Computed values

We ran harmonic transition-state theory on r²SCAN+rVV10//rev-vdW-DF2 on the reaction Al(CH3)(Cp)* → Al(Cp)* + CH3* on Al/Sc-terminated Al3Sc(111) (remark: the same calculation in rev-vdW-DF2 missed its lab check on barriers) and found that its log10 of the forward rate constant in s⁻¹ at 200 °C is 5.9, its log10 of the forward rate constant in s⁻¹ at 300 °C is 7.0, its log10 of the forward rate constant in s⁻¹ at 400 °C is 7.9 and its 300 °C reverse rate constant per site at unit coverages, log10(k/s⁻¹) is 5.5. We ran rev-vdW-DF2 on the reaction Al(N(CH3)2)3F* → Al(N(CH3)2)2F* + N(CH3)2* on Al/Ir-terminated IrAl(110) (remark: this method puts whole depositions too far uphill) and found that its reaction energy relative to isolated adsorbed species, without coadsorbate interactions is -0.55 eV. We ran LDA on a rutile-based superlattice of TiO2 and HfO2 layered parallel to the (100) plane (space group P2, 3 then 3 cation planes repeated, stress-free, crystal axes of the rutile prototype) (remark: not checked against measurements; the cell is polar, so this may be a frozen ferroelectric's response; undoped rutile TiO2 comes out much too soft) and found that its formal-charge ionic polarization is 18.4 μC/cm2. We ran HSE06 on a vacancy of Si next to interstitial H in 3C-SiC (space group F-43m) (3C polytype, charge -1, spin 1, about C3v symmetry, nucleus: C with 4 Si at 1.87 to 1.91 Å, 2.97 Å from the atom with the most spin, mean of 3 alike) and found that its A_iso(¹³C) is 5.12 MHz, its axial component b of the carbon-13 hyperfine tensor (A∥ = a + 2b) is 1.38 MHz, its N↑ − N↓ in the atom's Voronoi cell is 0.024 electrons, its s-orbital spin population in the atom's PAW sphere is 0.002 electrons and its Np↑ − Np↓ in the atom's PAW sphere is 0.013 electrons. We ran HSE06 on r²SCAN geometries on an In atom (bonded to 5 O; 3.67 Å from the defect) at an O vacancy holding one H (charge -1; as H on metal; the missing O was bonded to 2 Ga and 1 Zn; nearest metals Zn at 1.6 Å, Ga at 1.8 Å, Ga at 1.9 Å, Zn at 3.2 Å and In at 3.3 Å) in InGaZnO4 in the amorphous state (remark: such values missed their lab check, which had only other elements; a learned potential made the glass; it may ionize in a larger cell; metals trap two of the electrons, and in HSE06 such forms are almost never as stable as charge +1) and found that its ¹¹⁵In nuclear quadrupole coupling constant (C_Q) is 206 MHz. When PCl3 on (1×1)-H/Ru(0001), H at fcc sites (molecular adsorbate, areal density 0.99 nm⁻²) is calculated with r²SCAN+rVV10, the net QTAIM charge of the adsorbate is 0.08 e and the Δφ upon adsorption is -0.23 eV. We ran HSE06 (partly with r²SCAN force constants) + T-matrix and Boltzmann transport on fluorine at the nitrogen position (FN) in zinc-blende BN (defects of charge +2 at 1 × 10²⁰ cm⁻³, no scattering by free electrons or holes) (remark: the same calculation in r2SCAN missed its lab check on dopants that give free carriers; the defect's scattering is probably a little low) and found that its lattice thermal conductivity κL at 300 K including only the force-constant perturbation of the defect is 487 W/(m·K). We ran rev-vdW-DF2 on Ti(C10H19BN)Cl3(s) (molecular crystal, sp. gr. P21/c, Z(primitive) = 4) and found that its calculated density is 1.468 g/cm³ and its unit-cell length along the unique axis is 17.089 Å. When the gas-phase reaction e + SiH3I → SiH2I + H⁺ + 2e is calculated with PBE0-D3(BJ)//ωB97X-D3(BJ) (remark: not checked against measurements), the thermochemical threshold Eth(0 K) is 17.24 eV. We ran PBE0-D3(BJ)//ωB97X-D3(BJ) on the gas-phase reaction HfCp2Cl2 + SiH3NHSiH3 → Hf(N(SiH3)2)CpCl2 + CpH (second reactant: a molecular model of an imide bridge; surface modeled: silicon nitride) (remark: not checked against measurements) and found that its ΔH‡(298 K) relative to separated reactants on the singlet surface is 108.1 kJ/mol. We ran r2SCAN on an In atom (neighbours O at 2.09, 2.11, 2.15, 2.15 and 2.31 Å; nearest metal In at 3.09 Å; 2.41 Å from the defect) at an O vacancy (charge +1; the missing O was bonded to 3 In; nearest metals In at 2.3 Å, In at 2.4 Å, In at 2.8 Å, In at 3.0 Å and In at 3.2 Å) in amorphous oxide of In and Zn in the atomic ratio 5:1 (remark: not checked against measurements; a learned potential made the glass; it may ionize in a larger cell; this method's Ga and In couplings were 30 to 70% too small in two measured radicals; the isotropic part lacks core polarization; this form is never the stable one in HSE06) and found that its ¹¹⁵In hyperfine tensor average (Axx + Ayy + Azz)/3 is 243 MHz, its A_min(¹¹⁵In) (hyperfine principal value of smallest magnitude) is 233 MHz, its ¹¹⁵In hyperfine interaction along the principal axis of second-strongest coupling is 234 MHz and its largest-magnitude principal value of the ¹¹⁵In hyperfine tensor is 262 MHz. When the N_O defect in a-Ga-Zn-O (Ga/Zn = 2/1) (at an O position whose bonds measured 1.84 and 1.88 Å to Ga and 1.96 Å to Zn before the defect was introduced) is calculated with HISS (remark: a learned potential made the glass; not checked against measurements, and a related check on crystals missed; one site in one model), the energy of reaction of ½N2 with the oxygen vacancy of charge 0 to give a filled site of charge -1 (Fermi level at the bottom of the conduction band, negative if energetically favourable) is -1.22 eV and the energy of reaction of ½N2 with the oxygen vacancy of charge +2 to give a filled site of charge -1 (Fermi level at the bottom of the conduction band, negative if energetically favourable) is -3.16 eV.